{"formula": "(11-20)-oriented PTaC2 surface", "sg": "R3m, rhombohedral", "case": "15.2 Å film", "xc": "r²SCAN+SOC", "work function [eV]": 3.65}
{"formula": "Fe2Co", "sg": "Fmmm", "case": "(010) surface, 4.0 Å film", "xc": "PBEsol", "work function [eV]": 4.90}